Simulation summary

Task: estimate the PBE result for Hf₂ZrSnO₈ (Cmmm) (at a pressure of 3 GPa).
Answer: average electron effective mass 0.61 m₀

Task: estimate the r²SCAN result for HfSnSi₂O₈ (Pm).
Answer: average electron effective mass 0.53 m₀

Task: estimate the r²SCAN result for Sn3SiO8 (R-3) (+2% uniaxial strain along [11-20]).
Answer: average electron effective mass 0.21 m₀

Task: estimate the revPBE result for titanium orthosilicate (Cmmm).
Answer: average electron effective mass 0.81 m₀

Task: estimate the PBEsol result for CsRbGe₂Cl₆ (Pm) (-0.8% uniaxial strain parallel to [100]).
Answer: average electron effective mass 1.11 m₀

Task: estimate the PBEsol result for Cu4OS (P-43m).
Answer: average electron effective mass 0.17 m₀

Q: What does r²SCAN+SOC give for CdZnSe₂ (P3m1) (at a pressure of 6 GPa)?
A: The average electron effective mass is 0.12 m₀.

Task: estimate the PBEsol+U result for hafnium germanate (P4̄m2).
Answer: average electron effective mass 0.24 m₀

Task: estimate the PBE result for cubic sodium tantalate (at a pressure of 16 GPa) (remark: doubtful).
Answer: average electron effective mass 0.40 m₀

Q: What does PBE give for cubic perovskite potassium cadmium fluoride?
A: The average electron effective mass is 0.45 m₀.

Task: estimate the PBEsol+D3(BJ) result for MgCdSSe (P3m1) (+2.4% uniaxial strain along [11-20]).
Answer: average electron effective mass 0.16 m₀

Q: What does PBEsol give for Pb₂SnTiO₆ (P4/mmm) (remark: doubtful)?
A: The average electron effective mass is 0.70 m₀.